Simulation summary

Q: What does DFT (PBE) give for Ta2WCN2 in Pm?
A: The density is 14.16 g cm⁻³, the mean distance to the closest neighbouring atom is 2.086 Å, the lattice constant a is 5.184 Å, the b is 2.898 Å, the c lattice constant is 5.252 Å and the conventional-cell β is 119.5 degrees.

Q: What does PBE+D3(BJ) give for AuGaSeTe in P3m1?
A: The density is 7.283 g cm⁻³, the mean distance to the closest neighbouring atom is 2.553 Å, the lattice constant a is 4.244 Å, the c lattice constant is 27.67 Å and the mean Au-site bond distance (CN = 4) is 2.516 Å.

Task: estimate the DFT (PBE) result for Ba2MgTeO6 in Fm-3m.
Answer: density 6.272 g cm⁻³, mean distance to the closest neighbouring atom 2.169 Å, lattice constant a 8.210 Å and mean Ba-site bond distance (CN = 12) 2.904 Å

Q: What does DFT (LDA) give for TiN ((110) in-plane biaxial strain of +1.5%)?
A: The density is 5.526 g cm⁻³, the mean distance to the closest neighbouring atom is 2.095 Å, the minimum first-shell coordination distance d_min of N is 2.095 Å, the distance from nitrogen to the furthest atom in its first coordination sphere is 2.120 Å and the lattice strain Δd/d0 of the (110) planes is -0.901 %.
When unstrained TiN (Fm-3m) is measured, the density is 5.43 g/cm³ (theoretical (fully dense) value).

Q: What does DFT (LDA) give for Hg3S2Te in P3m1?
A: The density is 7.957 g cm⁻³, the mean distance to the closest neighbouring atom is 2.565 Å, the lattice constant a is 4.263 Å, the c lattice constant is 10.52 Å and the mean Hg-site bond distance (CN = 4) is 2.623 Å.

Q: What does DFT (PBE) give for GeSi3O8 in Immm?
A: The density is 4.660 g cm⁻³, the mean distance to the closest neighbouring atom is 1.789 Å, the lattice constant a is 5.497 Å, the b is 6.050 Å, the c lattice constant is 6.104 Å and the mean Ge-site bond distance (CN = 6) is 1.884 Å.

Task: estimate the DFT (PBEsol) result for AlB2-type WB2 in P6/mmm.
Answer: density 13.10 g cm⁻³, mean distance to the closest neighbouring atom 1.960 Å, lattice constant a 3.013 Å, c lattice constant 3.313 Å and mean W-site bond distance (CN = 12) 2.402 Å
When it is measured, a = 3.02, c = 3.05 Å (AlB2 type). When WB2 (phase not stated) is measured, the density is 13 g/cm³.

Q: What does DFT (PBEsol) give for CaRu2PAs in I4mm?
A: The density is 6.928 g cm⁻³, the mean distance to the closest neighbouring atom is 2.498 Å, the lattice constant a is 4.091 Å, the c lattice constant is 9.973 Å and the mean Ru-site bond distance (CN = 4) is 2.363 Å.

Q: What does DFT (PBE) give for C15 Au2Na ((001) in-plane biaxial strain of -1.5%)?
A: The density is 11.20 g cm⁻³, the mean distance to the closest neighbouring atom is 2.928 Å, the minimum first-shell coordination distance d_min of Na is 3.253 Å, the distance from sodium to the furthest atom in its first coordination sphere is 3.425 Å and the lattice strain Δd/d0 of the (001) planes is 1.840 %.

Q: What does DFT (PBEsol) give for NaCs2SbCl6 double perovskite?
A: The density is 3.387 g cm⁻³, the mean distance to the closest neighbouring atom is 2.868 Å, the lattice constant a is 10.69 Å and the mean Sb-site bond distance (CN = 6) is 2.628 Å.
Experimentally, NaCs2SbCl6 (Fm-3m) has a = 10.77 Å (cubic, powder X-ray diffraction).

Task: estimate the DFT (LDA) result for Ta3Hf4 in Imm2.
Answer: density 15.53 g cm⁻³, mean distance to the closest neighbouring atom 2.819 Å, lattice constant a 2.872 Å, b 4.642 Å, c lattice constant 20.16 Å and mean Ta-site bond distance (CN = 12) 3.001 Å

Task: estimate the DFT (r2SCAN) result for TiGe2 in Immm.
Answer: density 6.689 g cm⁻³, mean distance to the closest neighbouring atom 2.747 Å, lattice constant a 3.095 Å, b 3.540 Å, c lattice constant 8.750 Å and minimum Ti–neighbor distance d_min 2.747 Å
In experiments on TiGe2 (TiSi2 type, Fddd), the density is 6.69 g/cm³ (X-ray).